Formula & Symmetry & Case & Method & Calculated band gap E$_g$ [eV] \\
\hline
(100)-oriented monoclinic potassium gold chloride KAuCl2 surface & C2/m & film thickness 12.2 Å & DFT-HSE06 & 4.9 \\
Ni3C & P6322 & - & DFT-r2SCAN & 0.0 \\
Tl$_2$SrO$_2$ & R-3m & 2D sheet, number of layers: 3 & DFT (LDA) & 1.7 \\
(100) ZnLiFrPo$_2$ surface & I-4m2 & 9.1 Å thick film & DFT-HSE06 & 1.5 \\
(100) CdCaBaAs$_2$ surface & Cmc2$_1$ & 8.8 Å thick film & TM & 0.8 \\
Sn$_6$Fe$_4$Y & - & (001) slab, thickness: approx. 9 Å, indexing: ordered cell & DFT-PBEsol & 0.0 \\
(110) Zn$_3$AgRh$_2$ surface & P4/mmm & 8.6 Å thick film & DFT-PBEsol & 0.0 \\
Zn$_2$AuMg & I-4m2 & - & r2SCAN+SOC & 0.0 \\
(010) GaInTe$_3$ surface & Cc & 19.2 Å thick film & HSE12s & 1.6 \\
(10-10) Co$_3$Y$_2$Ge surface & P6$_3$/mmc & 9.0 Å thick film & DFT-HSE06 & 0.0 \\
CoZrHfSi$_2$ & C2/m & - & r2SCAN+rVV10 & 0.0 \\
CsKO8BrCl & R3m & - & mTASK & 5.9 \\